formula, symmetry, system, theory, remark, density of states within about 0.4 eV of the Fermi level [states/eV per atom]
Mg3CdPb2O8, R-3m, -, DFT (LDA), doubtful, 0.049
Nb2CN, P-6m2, "point defect Sb(Nb), 12.5% Sb doping", DFT-PBE, doubtful, 0.474
Ta5As4, I4/m, -, r²SCAN+rVV10, -, 0.334
PbSi5GeC5, Cm, -, rSCAN, -, 0.087